Computed values

Meep, on r2SCAN predicts that HoLiRh2 (Fm-3m, cubic) has an ER of the wire-grid polarizer (WGP) at 365 nm of 21.5 dB and a WGP transmission T (λ = 365 nm) of 65 %.
Meep, on r2SCAN+rVV10 gives CaRh6Sn4 (P-6m2, hexagonal) an ER of the wire-grid polarizer (WGP) at 365 nm of 23.2 dB and a WGP transmission T (λ = 365 nm) of 65 %.
Meep, on r2SCAN predicts that 2H-tantalum(IV) sulfide has an ER of the wire-grid polarizer (WGP) at 365 nm of 17.8 dB and a WGP transmission T (λ = 365 nm) of 72 %.
Meep, on r2SCAN+rVV10 predicts that GaNTi2 (P6_3/mmc, hexagonal) has an ER of the wire-grid polarizer (WGP) at 365 nm of 24.7 dB and a WGP transmission T (λ = 365 nm) of 65 %.
Meep, on r2SCAN+rVV10 predicts that Cu2GeSeTe2 (Imm2, orthorhombic) has an ER of the wire-grid polarizer (WGP) at 365 nm of 23.2 dB and a WGP transmission T (λ = 365 nm) of 68 %.
Meep, on r2SCAN gives AlHfTi (P6_3/mmc, hexagonal) an ER of the wire-grid polarizer (WGP) at 365 nm of 29.4 dB and a WGP transmission T (λ = 365 nm) of 66 %.
Meep, on r2SCAN gives Pd13Te2 (P-1, triclinic) an ER of the wire-grid polarizer (WGP) at 365 nm of 22.8 dB and a WGP transmission T (λ = 365 nm) of 66 %.
Meep, on r2SCAN predicts that B20 cobalt monosilicide has an ER of the wire-grid polarizer (WGP) at 365 nm of 24.6 dB and a WGP transmission T (λ = 365 nm) of 67 %.
Meep, on r2SCAN+rVV10 gives Hf2PSe2 (R-3m, rhombohedral) an ER of the wire-grid polarizer (WGP) at 365 nm of 23.9 dB and a WGP transmission T (λ = 365 nm) of 68 %.